Computed values

Within GGA-PBEsol, Fe₄IrRhSi₂ in No. 115 is found to have a magnetic moment per atom of 1.18 μ_B/atom.